Within r²SCAN, rhombohedral NaLuS₂ (sodium lutetium sulfide) (space group R-3m) is found to have a heat of formation of -2.11 eV/atom.
rhombohedral FeVF₆ (iron vanadium fluoride) (space group R-3) was studied in r2SCAN+U, where its heat of formation equals -2.91 eV/atom.
Within r²SCAN, Rb2Se2O7 (space group C2/c) is found to have a heat of formation of -1.21 eV/atom.
trigonal La₃PtGa₅O₁₄ (lanthanum platinum gallium oxide) (space group P321) was studied in r²SCAN, where its heat of formation equals -2.48 eV/atom.
triclinic Y₄Zr₃O₁₂ (yttrium zirconium oxide) (space group P-1) was studied in r²SCAN, where its heat of formation equals -3.84 eV/atom.
Within r2SCAN+rVV10, USbSe (space group P4/nmm) is found to have a heat of formation of -1.19 eV/atom.
monoclinic HgCu₂GeSeS₃ (space group Cm) was studied in r²SCAN, where its heat of formation equals -0.35 eV/atom.
monoclinic FePO₄·H₂O (space group C2/c) was studied in r2SCAN+U, where its heat of formation equals -1.85 eV/atom.
Hg2GeSiP4 (space group I-4) was studied in r²SCAN, where its heat of formation equals -0.07 eV/atom.
trigonal Sr₂CN₂F₂ (space group P-3m1) was studied in r²SCAN, where its heat of formation equals -2.37 eV/atom.
triclinic Ca₅Ge₃O₁₁ (space group P-1) was studied in r²SCAN, where its heat of formation equals -2.72 eV/atom.
Within r²SCAN, Sr2Mg17 (space group P63/mmc) is found to have a heat of formation of -0.05 eV/atom.